- wurtzite-phase Al0.67Sc0.33N(0001) layer between two molybdenum (110) contacts held at the same potential, 8 cation planes thick, ordered alloy with zigzag chains of the rarer cation, bcc Mo strained to fit the film, abrupt single-domain model, with W in place of the metal of the electrode's first plane at its top interface, at the top electrode: PBEsol on r²SCAN+rVV10 geometries (remark: the same calculation in r2SCAN+rVV10 missed its lab check; includes any change in the interface's bonding) Φn(P away from electrode) − Φn(P toward electrode) -0.45 eV
- a shorted capacitor of polar (Pca21) Hf0.5Zr0.5O2 (001) between N-ended TiN(111) electrodes, 8 cation planes thick, ordered alloy, rock-salt TiN strained to fit the film, abrupt single-domain model, polarization counted from cubic fluorite, with 1/2 O added for each outermost cation at its top interface, at the top electrode: TASK on r²SCAN+rVV10 geometries (remark: the same calculation in r2SCAN+rVV10 missed its lab check; an electrode reconstructed; includes any change in the interface's bonding) Φn(P away from electrode) − Φn(P toward electrode) 0.54 eV
- shorted metal-ferroelectric-metal structure of Pca2_1 Hf0.5Zr0.5O2(001) with Mo(110) as top and bottom electrodes, 8 cation planes thick, ordered alloy, bcc Mo strained to fit the film, abrupt single-domain model, polarization counted from cubic fluorite, with 1/6 O removed for each outermost cation at its top interface, at the top electrode: PBEsol with a finer k-mesh on r²SCAN+rVV10 geometries (remark: the same calculation in r2SCAN+rVV10 missed its lab check; includes any change in the interface's bonding) Φn(P away from electrode) − Φn(P toward electrode) -0.02 eV
- shorted metal-ferroelectric-metal structure of Pca2_1 Hf0.5Zr0.5O2(001) with W(110) as top and bottom electrodes, 8 cation planes thick, ordered alloy, bcc W strained to fit the film, abrupt single-domain model, polarization counted from cubic fluorite, with Mo in place of all the outermost cations and 1 O added for each outermost cation at its top interface, at the bottom electrode: TASK on r²SCAN+rVV10 geometries (remark: the same calculation in r2SCAN+rVV10 missed its lab check; sensitive to spin; includes any change in the interface's bonding) Φn(P away from electrode) − Φn(P toward electrode) -0.50 eV